First-principles data

FeNiPt5 [Imm2, No. 44] by SevenNet-0 (machine-learned potential) -> bulk modulus B0 219 GPa
FeSi-type PdAl, Au atom occupying a Pd lattice site (Au_Pd), 1 in every 16 substituted by r²SCAN+rVV10 -> density of states N(E) averaged over approximately EF ± 0.4 eV 0.202 states/eV per atom
La3In2Ga2 [C2/m, No. 12], (0 1 0) facet, 10.4-Å-thick slab by HISS -> WF 3.10 eV
CaRh3O4 [Pm-3n, No. 223] by r2SCAN meta-GGA -> a-axis length 5.680 Å
Ta6V2Pd [Immm, No. 71] by DFT (PBEsol) -> mean atomic volume 16.3 Å³/atom
alpha-aluminum(III) oxide [R-3c, No. 167], Fe atom occupying an Al lattice site (Fe_Al), 1 in every 16 substituted by PBEsol+U -> total magnetization of the cell 5 μ_B, largest on-site spin moment 3.846 μ_B
Sr3Ni4Ge4 [I-43m] by optB86b-vdW -> density of states N(E) averaged over approximately EF ± 0.4 eV 0.620 states/eV per atom
Hg2ZnTe3 [P3m1, No. 156], (11-20) facet, 4.5-Å-thick slab by DFT-LDA -> CBM depth below vacuum 3.90 eV
ordered In0.5Ga0.5Sb [Pmn21, No. 31], (0 1 0) facet, 18.0-Å-thick slab by DFT (PBEsol) -> CBM depth below vacuum 4.17 eV
ScCoBN [P4/nmm, No. 129], (1 0 0) facet, 4.9-Å-thick slab by r2SCAN meta-GGA -> mean nearest-neighbor separation 1.750 Å, film thickness (nucleus to nucleus) 3.393 Å, minimum nearest-neighbour distance 1.401 Å
Rh8Co [I4/mmm, No. 139], (0 0 1) facet, 7.5-Å-thick slab by DFT-LDA (remark: not the ground state) -> WF 5.25 eV
Rb2HfCl6 [R-3], (0001) surface, 11.6 Å film by DFT (PBEsol) -> ionisation energy 6.91 eV